Simulation summary

- CaAl2SeTe3 in P1: DFT (PBEsol) (remark: doubtful: the cells may differ in a second way, such as a distortion that only some of them made, so their differences needn't come from the stated change; without LO-TO splitting) top optical phonon 362 cm⁻¹